Relaxed structures from a DFT study of these cases:
- C on O's site with added H near the interface of amorphous HfO2 on amorphous InGaZnO4
- C on O's site near the interface of amorphous HfO2 on amorphous InGaZnO4

They can include metastable forms and reference structures, such as a clean host or a free molecule. Learned potentials proposed many of the starting structures, and made any amorphous part.

A periodic cell (CGa20HHf40In20O159Zn20, net moment 1 μB), relaxed in HSE06:
261
Lattice="11 0 0 0 11 0 0 0 26.3517" pbc="T T T"
O 7.972 1.131 0.06
O 6.046 8.494 0.147
In 1.691 9.402 0.285
O 4.334 5.802 0.392
O 5.161 0.179 0.484
Ga 0.82 4.359 0.724
O 3.411 8.363 0.668
O 10.356 5.631 0.82
Zn 5.17 2.09 1.05
In 9.66 2.083 0.977
O 0.162 7.995 1.188
O 7.77 9.85 1.475
O 7.195 5.486 1.621
Zn 6.911 7.509 1.622
In 4.841 9.641 1.817
O 0.75 10.33 1.949
Zn 7.293 0.663 2.022
In 1.919 1.095 1.986
O 0.683 2.818 1.96
O 1.802 5.411 1.98
In 9.718 9.474 1.984
In 3.606 6.66 2.137
Ga 9.005 5.571 2.18
O 3.64 2.239 2.32
O 6.619 2.509 2.313
O 8.704 7.475 2.391
O 9.244 3.737 2.577
Ga 0.66 6.816 2.562
O 9.19 0.987 2.845
Zn 6.185 4.282 2.818
O 5.276 7.8 2.804
O 3.255 10.563 2.875
Zn 2.981 3.907 2.969
O 2.011 7.88 3.165
O 5.938 10.909 3.266
O 4.558 5.034 3.394
O 10.42 5.958 3.637
Ga 1.742 9.695 3.621
Zn 4.315 1.018 3.848
Zn 8.166 2.539 3.761
In 0.031 3.847 3.793
O 10.129 9.297 4.049
O 1.193 0.627 4.178
O 1.887 4.07 4.557
O 7.541 5.915 4.578
In 8.922 7.594 4.598
In 5.592 6.951 4.721
In 10.118 0.345 4.75
Ga 6.682 10.284 4.823
O 6.87 3.159 5.039
O 7.025 8.526 5.024
O 3.536 6.573 5.113
O 10.096 2.635 5.201
O 2.239 9.5 5.414
O 3.753 2.212 5.47
O 8.08 0.297 5.565
In 3.543 4.512 5.734
O 5.252 0.025 5.753
Ga 7.213 4.707 5.93
Zn 5.585 2.038 6.044
In 2.044 0.617 6.123
Ga 2.882 7.925 6.102
O 5.542 5.367 6.397
O 9.715 7.515 6.557
O 0.02 10.758 6.605
O 4.609 8.294 6.818
Ga 10.561 3.063 6.934
Zn 0.183 8.819 6.902
Ga 4.804 10.052 7.245
O 1.619 7.482 7.319
Ga 7.871 0.673 7.378
O 8.304 4.777 7.416
O 10.997 4.776 7.439
O 1.025 1.985 7.51
Ga 9.649 6.064 7.641
O 6.618 2.056 7.681
O 3.093 4.489 7.787
Zn 5.489 6.815 7.75
O 3.162 10.742 7.77
O 9.301 2.086 7.904
Zn 1.623 5.752 8.151
O 6.288 10.445 8.236
O 8.839 10.563 8.467
Zn 2.244 2.919 8.627
In 10.697 0.543 8.689
O 7.197 7.163 8.652
O 0.566 9.463 8.882
In 7.842 3.318 8.956
Zn 5.587 1.209 9.223
In 7.678 9.059 9.178
O 4.099 2.585 9.332
Ga 2.369 9.936 9.256
O 4.546 6.27 9.374
O 10.187 6.649 9.4
Ga 4.429 4.403 9.561
O 3.664 8.813 9.909
O 6.293 4.42 10.045
O 2.018 5.806 10.102
Ga 10.894 8.284 10.146
O 1.8 0.338 10.249
O 7.109 1.794 10.373
O 1.513 2.934 10.471
O 8.996 3.883 10.615
In 6.406 6.591 10.557
Ga 3.177 7.143 10.571
O 4.695 0.336 10.657
O 10.057 1.103 10.691
O 9.28 8.988 10.735
Ga 9.625 5.594 10.831
O 6.468 8.806 10.901
In 3.198 1.742 11.137
O 1.419 8.148 11.193
Ga 4.847 9.644 11.168
In 8.252 0.457 11.416
O 3.714 4.214 11.45
Ga 1.761 4.476 11.394
Zn 0.519 0.247 11.636
O 8.202 6.38 11.65
Zn 6.9 3.254 11.738
O 0.007 5.005 11.902
O 4.624 6.842 11.905
In 9.982 2.984 12.302
In 8.793 8.474 12.738
Ga 4.498 5.216 12.756
O 10.988 9.795 12.772
O 8.138 2.063 12.922
O 4.337 9.412 12.888
Ga 1.056 8.281 13.049
O 6.151 4.416 13.1
C 3.486 1.128 13.235
O 0.298 1.579 13.173
O 7.997 10.445 13.164
H 4.578 1.151 13.276
O 10.47 7.284 13.347
O 1.701 3.977 13.351
O 2.035 6.693 13.478
Zn 5.619 8.193 13.549
Zn 7.786 5.694 13.575
O 7.331 7.57 13.82
O 9.522 4.448 13.909
Hf 0.318 5.543 14.047
Zn 10.76 10.883 14.245
Hf 1.892 2.267 14.319
Zn 3.347 10.321 14.308
O 4.214 5.453 14.566
Hf 7.769 0.938 14.748
O 1.905 8.885 14.757
O 6.03 2.245 15.152
Hf 2.995 7.072 15.263
O 4.746 8.068 15.322
Hf 5.569 4.177 15.372
O 9.376 0.023 15.514
O 7.282 5.137 15.484
O 1.079 0.312 15.659
O 3.395 2.758 15.743
O 8.881 2.418 15.76
O 0.68 2.834 15.775
O 1.734 5.496 15.841
O 10.278 5.989 15.795
O 6.474 10.845 15.87
Hf 9.07 4.392 16.105
O 3.946 10.549 16.165
Hf 4.833 1.266 16.547
Hf 10.46 1.381 16.743
Hf 5.706 9.13 16.766
Hf 1.199 9.613 16.828
O 7.401 8.08 16.993
O 2.28 7.77 17.102
O 10.7 8.187 17.155
Hf 1.972 3.426 17.34
O 5.434 4.375 17.335
Hf 0.56 6.327 17.38
O 10.841 4.211 17.533
O 8.259 4.739 17.898
O 4.984 7.466 17.936
O 10.555 10.604 17.854
O 5.986 1.539 18.117
O 3.55 2.322 18.245
Hf 6.671 6.192 18.167
Hf 8.968 8.767 18.153
O 1.107 1.893 18.292
O 9.377 1.959 18.344
O 2.318 10.224 18.305
O 2.078 5.151 18.518
O 5.155 9.952 18.617
O 7.984 10.43 18.652
Hf 3.547 8.529 19.067
Hf 5.265 3.282 19.192
O 8.087 7.225 19.228
Hf 9.817 3.805 19.263
O 10.587 6.088 19.255
Hf 2.592 0.855 19.629
Hf 9.646 0.416 19.666
O 5.785 5.38 19.718
O 1.675 7.803 19.713
Hf 6.328 0.264 19.814
O 9.974 8.928 19.977
O 6.863 2.619 20.238
Hf 1.369 5.784 20.345
O 4.583 1.316 20.369
O 0.544 0.199 20.546
O 8.619 4.812 20.472
O 0.439 4.025 20.647
O 3.012 9.995 20.616
O 9.74 2.222 20.741
O 4.258 7.658 20.711
O 4.17 3.865 20.796
Hf 9.255 6.704 20.88
O 8.111 0.218 20.992
Hf 0.777 9.159 21.038
O 2.279 2.016 21.314
O 6.009 9.937 21.489
Hf 4.655 5.761 21.613
O 0.151 7.011 21.716
Hf 7.588 3.642 21.802
Hf 0.397 2.264 21.873
O 7.966 7.838 21.901
O 2.531 5.943 21.958
Hf 4.141 2.37 22.32
O 6.488 5.267 22.292
Hf 4.183 9.278 22.283
Hf 7.91 9.788 22.419
O 2.07 8.719 22.587
O 10.119 9.577 22.558
O 8.907 5.541 22.804
O 4.075 0.289 22.854
O 6.19 2.499 22.917
O 5.071 7.439 23.108
O 8.81 2.841 23.223
O 4.136 4.32 23.213
Hf 1.541 6.983 23.421
O 0.622 0.845 23.45
O 0.449 3.427 23.514
Hf 7.25 6.747 23.572
O 8.54 0.112 24.024
O 7.219 8.793 24.119
O 3.241 2.152 24.296
Hf 9.701 4.439 24.329
Hf 10.437 10.417 24.372
Hf 7.394 1.996 24.542
O 0.106 6.05 24.549
O 3.971 9.339 24.502
O 6.154 0.355 24.609
O 2.959 6.403 24.673
Hf 4.15 0.302 24.9
O 5.897 5.927 24.902
O 0.665 8.661 24.919
Hf 1.205 2.085 25.006
Hf 3.945 4.41 25.177
O 8.545 6.431 25.178
Hf 4.584 7.49 25.309
O 8.139 3.713 25.436
O 5.465 3.167 25.807
Hf 10.193 7.305 25.84
O 9.326 9.235 25.818
Hf 7.34 10.048 25.784
O 10.841 0.771 25.933
O 10.687 3.323 25.921
O 2.207 3.739 26.008
O 2.4 0.439 26.166
Zn 6.761 4.793 26.233

A periodic cell (CGa20HHf40In20O159Zn20, net moment 1 μB), relaxed in HSE06:
261
Lattice="11 0 0 0 11 0 0 0 26.3517" pbc="T T T"
O 7.857 1.053 0.066
O 6.034 8.41 0.124
In 1.713 9.316 0.237
O 4.35 5.725 0.437
O 5.169 0.088 0.466
Ga 0.867 4.336 0.722
O 3.419 8.277 0.669
In 9.513 2.163 0.883
O 10.384 5.604 0.879
Zn 5.228 2.022 1.011
O 0.197 7.969 1.122
O 7.654 9.78 1.525
Zn 6.969 7.498 1.605
O 7.178 5.426 1.7
In 4.832 9.563 1.805
O 0.738 10.296 1.846
In 1.875 1.041 1.9
In 9.699 9.545 1.863
O 0.779 2.854 1.994
O 1.84 5.374 1.981
Zn 7.272 0.597 2.065
O 3.641 2.146 2.195
Ga 8.998 5.513 2.222
In 3.633 6.6 2.212
O 8.783 7.449 2.304
O 6.612 2.42 2.373
Ga 0.649 6.77 2.464
O 9.238 3.672 2.623
O 9.254 0.888 2.652
O 5.345 7.751 2.785
O 3.201 10.447 2.806
Zn 2.938 3.77 2.897
Zn 6.197 4.21 2.925
O 1.98 7.829 3.116
O 5.851 10.843 3.377
O 4.497 4.872 3.462
O 10.462 5.93 3.629
Ga 1.634 9.621 3.554
Zn 4.236 0.931 3.699
Zn 8.171 2.454 3.844
In 0.103 3.853 3.784
O 10.299 9.294 3.918
O 1.223 0.614 4.085
O 7.665 5.99 4.535
In 9.115 7.598 4.513
In 10.203 0.368 4.586
O 1.986 4.01 4.587
In 5.791 7.187 4.746
Ga 6.853 10.376 4.814
O 3.679 6.821 4.922
O 6.793 3.272 5.036
O 7.289 8.646 4.963
O 8.193 0.652 5.229
O 10.192 2.644 5.176
O 3.755 1.707 5.39
O 2.082 9.443 5.401
In 3.639 4.826 5.536
Ga 7.267 4.816 5.894
In 2.035 0.612 6.067
Zn 5.458 2.142 6.058
Ga 3.003 8.018 6.088
O 5.983 0.088 6.282
O 5.645 5.617 6.3
O 9.915 7.499 6.458
O 10.98 10.735 6.486
O 4.762 8.454 6.675
Zn 0.386 8.791 6.753
Ga 10.633 3.05 6.92
Ga 7.757 0.938 7.081
O 1.821 7.438 7.345
O 0.074 4.762 7.403
O 8.34 4.878 7.395
Ga 4.896 10.126 7.421
O 1.004 1.92 7.559
O 3.309 4.503 7.553
Ga 9.762 6.085 7.575
O 6.502 2.21 7.707
Zn 5.572 6.97 7.719
O 3.157 10.696 7.67
O 9.212 2.153 7.763
Zn 1.752 5.616 8.049
O 8.499 10.571 8.065
In 10.417 0.386 8.428
O 7.205 7.291 8.687
O 0.606 9.532 8.838
In 7.82 3.435 8.929
O 5.811 10.378 8.946
Zn 2.051 2.311 9.087
Ga 4.242 4.525 9.245
O 4.535 6.425 9.249
Ga 2.394 10.007 9.227
O 10.239 6.664 9.321
In 7.575 9.198 9.273
Zn 5.546 1.338 9.406
O 3.958 2.671 9.492
O 6.149 4.481 9.959
O 2.352 5.465 10.017
O 3.639 8.911 9.996
Ga 10.906 8.31 10.054
O 2.144 0.5 10.216
O 7.19 1.945 10.324
O 10.079 0.895 10.404
In 6.35 6.598 10.531
Ga 3.172 7.141 10.498
O 9.041 3.942 10.603
O 9.3 9.02 10.634
Ga 9.634 5.672 10.774
O 1.331 2.808 10.854
O 1.399 7.889 11.056
O 6.494 8.788 11.087
O 5.022 0.607 11.177
Ga 4.893 9.797 11.16
In 8.325 0.636 11.404
Zn 0.66 0.587 11.472
In 3.395 1.888 11.485
Ga 1.732 4.452 11.535
O 8.189 6.422 11.601
Zn 6.859 3.343 11.71
O 4.57 6.771 11.842
O 3.555 4.042 11.893
O 0.027 5.219 11.889
In 9.992 3.201 12.427
In 8.616 8.453 12.581
O 0.486 9.996 12.605
Ga 4.477 5.243 12.833
O 4.212 9.377 12.833
O 8.116 2.168 12.905
Ga 1.107 8.318 12.932
O 6.175 4.495 13.11
O 8.156 10.506 13.084
O 0.065 1.584 13.172
O 10.436 7.505 13.339
C 3.389 1.12 13.513
O 1.334 3.963 13.519
O 2.028 6.747 13.486
Zn 5.531 8.215 13.495
H 4.47 1.231 13.625
Zn 7.758 5.754 13.617
O 7.245 7.597 13.808
O 9.448 4.595 13.936
Hf 0.26 5.708 14.094
Zn 10.607 10.769 14.059
Zn 3.291 10.254 14.331
Hf 1.653 2.184 14.415
O 4.218 5.496 14.65
Hf 7.701 0.97 14.703
O 1.867 8.872 14.851
O 5.928 2.285 15.132
Hf 2.976 7.115 15.314
O 4.719 8.132 15.315
O 9.308 0.003 15.429
Hf 5.614 4.235 15.394
O 0.944 0.323 15.618
O 7.295 5.2 15.569
O 8.747 2.412 15.763
O 3.158 2.703 15.811
O 1.655 5.594 15.84
O 6.412 10.854 15.786
O 0.469 2.827 15.876
O 10.215 6.041 15.853
Hf 9.088 4.388 16.161
O 3.894 10.544 16.233
Hf 4.709 1.3 16.523
Hf 10.316 1.303 16.707
Hf 5.684 9.162 16.768
Hf 1.166 9.623 16.81
O 7.377 8.105 17.004
O 2.288 7.794 17.174
O 10.691 8.204 17.188
O 5.397 4.335 17.343
Hf 1.86 3.386 17.404
Hf 0.543 6.356 17.435
O 10.814 4.277 17.594
O 8.239 4.712 17.934
O 4.96 7.442 17.913
O 10.465 10.586 17.858
O 5.883 1.493 18.092
Hf 6.639 6.194 18.174
Hf 8.937 8.766 18.17
O 3.483 2.32 18.282
O 2.252 10.22 18.322
O 1.041 1.863 18.367
O 9.338 1.976 18.353
O 2.049 5.151 18.546
O 5.119 9.898 18.656
O 7.938 10.433 18.656
Hf 3.497 8.502 19.049
Hf 5.211 3.254 19.183
O 8.051 7.21 19.236
Hf 9.767 3.815 19.293
O 10.542 6.086 19.31
Hf 2.537 0.834 19.636
Hf 9.586 0.428 19.677
O 5.751 5.355 19.717
O 1.622 7.775 19.73
Hf 6.268 0.234 19.819
O 9.931 8.903 20.004
O 6.815 2.563 20.209
O 4.531 1.28 20.381
Hf 1.335 5.765 20.376
O 8.579 4.804 20.527
O 0.471 0.195 20.576
O 2.941 9.954 20.624
O 0.408 3.993 20.655
O 4.211 7.621 20.706
O 9.645 2.231 20.792
O 4.139 3.836 20.803
Hf 9.219 6.705 20.91
O 8.061 0.196 21.002
Hf 0.74 9.138 21.056
O 2.236 1.995 21.324
O 5.961 9.912 21.503
Hf 4.631 5.728 21.614
Hf 7.53 3.569 21.782
O 0.121 6.995 21.755
Hf 0.352 2.229 21.863
O 7.896 7.82 21.904
O 2.503 5.914 21.985
Hf 4.093 2.33 22.313
O 6.47 5.216 22.294
Hf 4.138 9.222 22.27
Hf 7.868 9.773 22.436
O 2.037 8.68 22.603
O 10.063 9.557 22.577
O 3.998 0.228 22.845
O 6.125 2.44 22.894
O 8.901 5.581 22.862
O 5.059 7.386 23.114
O 4.112 4.286 23.216
O 8.671 2.881 23.311
O 0.584 0.814 23.445
Hf 1.504 6.951 23.449
O 0.368 3.389 23.511
Hf 7.221 6.71 23.574
O 8.491 0.083 24.045
O 7.229 8.743 24.145
O 3.226 2.112 24.288
Hf 9.659 4.414 24.371
Hf 10.384 10.414 24.386
O 3.932 9.269 24.509
O 6.1 0.301 24.569
Hf 7.259 2.002 24.602
O 0.067 6.02 24.59
O 2.933 6.344 24.7
Hf 4.101 0.242 24.869
O 5.867 5.835 24.902
O 0.598 8.627 24.898
Hf 1.177 2.066 24.991
Hf 3.977 4.361 25.177
O 8.482 6.332 25.258
Hf 4.558 7.424 25.326
O 5.538 3.065 25.736
O 8.217 3.597 25.65
Hf 7.262 10.023 25.795
O 10.772 0.811 25.915
O 10.729 3.337 25.935
Hf 10.142 7.272 25.869
O 9.293 9.238 25.903
O 2.237 3.692 25.995
O 2.355 0.378 26.111
Zn 6.83 4.825 26.258

A periodic cell (CGa20HHf40In20O159Zn20, charge -1), relaxed in HSE06:
261
Lattice="11 0 0 0 11 0 0 0 26.3517" pbc="T T T"
O 7.972 1.125 0.063
O 6.05 8.477 0.153
In 1.701 9.384 0.282
O 4.335 5.788 0.403
O 5.18 0.157 0.478
Ga 0.82 4.354 0.722
O 3.416 8.344 0.676
O 10.351 5.619 0.818
Zn 5.186 2.072 1.048
In 9.66 2.077 0.98
O 0.165 7.982 1.188
O 7.769 9.841 1.479
O 7.193 5.468 1.638
Zn 6.915 7.492 1.625
In 4.85 9.623 1.817
O 0.752 10.318 1.939
Zn 7.302 0.654 2.03
In 1.918 1.083 1.972
O 0.687 2.812 1.959
O 1.802 5.406 1.973
In 9.72 9.467 1.979
Ga 9.006 5.559 2.182
In 3.617 6.636 2.165
O 3.644 2.217 2.295
O 6.628 2.493 2.319
O 8.709 7.464 2.386
O 9.246 3.724 2.581
Ga 0.663 6.807 2.561
O 9.2 0.973 2.848
O 5.287 7.784 2.812
Zn 2.97 3.875 2.944
Zn 6.195 4.26 2.852
O 3.259 10.554 2.854
O 2.009 7.874 3.163
O 5.941 10.897 3.266
O 4.545 4.982 3.395
O 10.422 5.95 3.636
Ga 1.746 9.692 3.608
Zn 4.317 1.005 3.841
Zn 8.184 2.521 3.783
In 0.03 3.834 3.799
O 10.145 9.286 4.042
O 1.197 0.626 4.164
O 1.888 4.06 4.537
O 7.551 5.915 4.587
In 8.943 7.584 4.598
In 5.619 6.983 4.75
In 10.132 0.33 4.76
Ga 6.701 10.294 4.826
O 6.867 3.164 5.035
O 7.058 8.539 5.015
O 3.559 6.584 5.058
O 10.082 2.625 5.202
O 3.767 2.198 5.443
O 2.284 9.515 5.384
O 8.096 0.303 5.572
In 3.556 4.516 5.695
O 5.269 0.022 5.752
Ga 7.214 4.705 5.939
In 2.055 0.612 6.116
Zn 5.59 2.03 6.051
Ga 2.892 7.925 6.059
O 5.544 5.377 6.383
O 9.697 7.506 6.565
O 0.041 10.743 6.604
O 4.629 8.28 6.783
Ga 10.555 3.047 6.942
Zn 0.179 8.802 6.921
O 1.608 7.441 7.226
Ga 4.826 10.037 7.24
Ga 7.887 0.646 7.399
O 8.287 4.761 7.434
O 10.978 4.769 7.422
O 1.036 1.989 7.486
Ga 9.634 6.053 7.649
O 6.623 2.037 7.693
O 3.08 4.47 7.731
O 3.178 10.721 7.741
Zn 5.479 6.803 7.759
O 9.309 2.071 7.927
Zn 1.628 5.735 8.101
O 6.338 10.419 8.198
O 8.884 10.55 8.481
Zn 2.248 2.92 8.627
In 10.746 0.535 8.728
O 7.187 7.156 8.658
O 0.596 9.4 8.858
In 7.836 3.291 8.983
Zn 5.559 1.199 9.215
In 7.712 9.044 9.184
Ga 2.398 9.953 9.255
O 4.09 2.589 9.354
O 4.536 6.24 9.36
O 10.155 6.651 9.398
Ga 4.441 4.388 9.598
O 3.649 8.765 9.873
O 1.672 0.378 10.121
O 6.299 4.406 10.073
O 1.968 5.826 10.057
Ga 10.909 8.273 10.15
O 4.506 0.222 10.448
O 7.046 1.759 10.41
O 1.499 2.945 10.458
O 8.991 3.879 10.616
In 6.388 6.595 10.563
Ga 3.15 7.124 10.565
O 10.033 1.132 10.722
O 9.296 8.978 10.749
Ga 9.592 5.6 10.828
O 6.474 8.825 10.887
Ga 4.827 9.616 11.147
In 3.162 1.697 11.171
O 1.425 8.16 11.204
In 8.251 0.457 11.44
O 3.686 4.274 11.422
Ga 1.734 4.498 11.363
Zn 0.54 0.329 11.66
O 8.175 6.382 11.66
Zn 6.846 3.231 11.774
O 10.984 5.043 11.896
O 4.614 6.846 11.882
In 9.96 3.007 12.325
In 8.782 8.482 12.75
Ga 4.463 5.232 12.758
O 0.018 9.858 12.77
O 8.118 2.072 12.935
O 4.359 9.402 12.873
O 6.109 4.417 13.117
Ga 1.065 8.338 13.056
H 4.598 1.119 13.179
O 0.312 1.655 13.2
O 7.989 10.445 13.183
C 3.523 1.296 13.271
O 1.712 4.078 13.319
O 10.47 7.345 13.361
O 2.027 6.743 13.465
Zn 7.732 5.69 13.591
Zn 5.628 8.218 13.568
O 7.329 7.574 13.836
O 9.501 4.482 13.904
Hf 0.3 5.598 14.034
Hf 1.996 2.373 14.247
Zn 3.321 10.45 14.193
Zn 10.816 10.942 14.254
O 4.191 5.495 14.559
Hf 7.79 0.948 14.767
O 1.912 8.918 14.768
O 6.082 2.263 15.194
Hf 2.985 7.12 15.251
O 4.761 8.067 15.339
Hf 5.482 4.161 15.388
O 9.403 0.041 15.516
O 7.226 5.131 15.504
O 1.069 0.282 15.719
O 8.935 2.437 15.751
O 0.796 2.787 15.828
O 3.485 2.899 15.808
O 1.701 5.552 15.803
O 10.242 6.002 15.793
O 6.508 10.851 15.893
Hf 9.028 4.413 16.095
O 3.973 10.575 16.113
Hf 4.846 1.278 16.535
Hf 10.5 1.398 16.745
Hf 5.698 9.15 16.76
Hf 1.191 9.606 16.842
O 7.395 8.095 16.997
O 2.287 7.776 17.117
O 10.689 8.18 17.163
Hf 1.998 3.41 17.365
O 5.434 4.395 17.366
Hf 0.546 6.317 17.361
O 10.831 4.211 17.512
O 8.254 4.74 17.912
O 4.982 7.475 17.95
O 10.546 10.603 17.887
O 5.99 1.534 18.129
Hf 6.65 6.192 18.157
Hf 8.961 8.768 18.156
O 9.379 1.97 18.343
O 3.559 2.291 18.262
O 2.332 10.228 18.308
O 1.113 1.9 18.357
O 2.074 5.163 18.509
O 5.146 9.957 18.627
O 7.982 10.431 18.672
Hf 3.54 8.53 19.064
Hf 5.274 3.281 19.196
Hf 9.815 3.82 19.248
O 8.077 7.223 19.222
O 10.587 6.077 19.254
Hf 2.595 0.852 19.634
Hf 9.635 0.441 19.66
O 5.783 5.39 19.731
O 1.671 7.808 19.726
Hf 6.322 0.258 19.816
O 9.966 8.867 19.997
O 6.872 2.632 20.243
Hf 1.368 5.783 20.336
O 4.592 1.314 20.391
O 8.628 4.824 20.48
O 0.52 0.192 20.565
O 0.449 4.02 20.645
O 3.002 9.99 20.629
O 9.725 2.241 20.748
O 4.253 7.658 20.718
O 4.167 3.861 20.796
Hf 9.255 6.726 20.864
O 8.108 0.218 21.005
Hf 0.768 9.154 21.047
O 2.28 2.006 21.329
O 6.007 9.927 21.498
Hf 4.658 5.758 21.608
O 0.151 6.997 21.725
Hf 7.607 3.645 21.803
Hf 0.393 2.265 21.866
O 7.959 7.833 21.91
O 2.533 5.934 21.955
Hf 4.145 2.365 22.319
O 6.487 5.258 22.297
Hf 4.18 9.267 22.282
Hf 7.906 9.785 22.424
O 2.065 8.708 22.596
O 10.114 9.563 22.571
O 8.9 5.53 22.819
O 4.072 0.28 22.86
O 6.196 2.498 22.918
O 5.071 7.429 23.114
O 8.814 2.833 23.237
O 4.136 4.312 23.215
Hf 1.542 6.967 23.415
O 0.616 0.841 23.453
O 0.45 3.422 23.515
Hf 7.248 6.738 23.575
O 8.54 0.105 24.032
O 7.217 8.787 24.128
O 3.245 2.146 24.302
Hf 9.699 4.434 24.335
Hf 10.436 10.412 24.378
Hf 7.391 1.996 24.545
O 3.971 9.328 24.51
O 6.155 0.351 24.604
O 0.105 6.044 24.555
O 2.959 6.389 24.677
Hf 4.152 0.292 24.898
O 5.895 5.913 24.91
O 0.662 8.655 24.924
Hf 1.205 2.079 25.002
Hf 3.949 4.399 25.177
O 8.54 6.433 25.188
Hf 4.581 7.476 25.317
O 8.139 3.71 25.448
O 5.473 3.153 25.806
Hf 10.191 7.3 25.843
O 9.327 9.233 25.829
Hf 7.334 10.045 25.788
O 10.844 0.768 25.939
O 10.689 3.314 25.923
O 2.208 3.733 26.007
O 2.404 0.424 26.162
Zn 6.756 4.784 26.247
